Calculated properties

| formula | system | theory | remark | result |
|---|---|---|---|---|
| the reaction Ru(C6H6)(chd)* → Ru(cyclo[CH2CHCHCHCHCH])(C6H6)* + H* on Ru(0001) | chd: 1,3-cyclohexadiene | harmonic transition-state theory on rev-vdW-DF2 | this method missed its lab check on barriers; an adsorbate's ring lies on the surface, and has nearly left its metal | log₁₀(k_−1/s⁻¹), reverse step, per site with θ = 1 for each reacting adsorbate, T = 300 °C -20.2 |
| the reaction N2O* → N2* + O* on Rh(111) precovered with 3.0 CH2CHCH2 per nm² | 1.01 nm² cell | harmonic transition-state theory on RPBE//rev-vdW-DF2 | no saddle was found on the path | log₁₀(k_−1/s⁻¹), reverse step, per site with θ = 1 for each reacting adsorbate, T = 300 °C -7.6; base-10 logarithm of the reaction probability per incident gas molecule at 300 °C, if not blocked by the layer -7.0 |
| reaction MoCp(CO)2(NO)* + O* → Mo(CO)2(NO)* + cyclo[CH(O)CHCHCHCH]* on Mo(111) | - | harmonic transition-state theory on rev-vdW-DF2 | this method missed its lab check on barriers; the path's real top is probably higher; only an estimate, as no saddle converged | log₁₀(k_−1/s⁻¹), reverse step, per site with θ = 1 for each reacting adsorbate, T = 300 °C 3.1 |
| the reaction AlH(CH3)2I* → AlH(CH3)I* + CH3* on Al/Cu-terminated θ-CuAl2(101) | - | harmonic transition-state theory on rev-vdW-DF2 | this method missed its lab check on barriers; the surface itself rearranges; the barrier may be far too high, as the path may not begin at the reactant's lowest pose | log₁₀(k_−1/s⁻¹), reverse step, per site with θ = 1 for each reacting adsorbate, T = 300 °C 4.9 |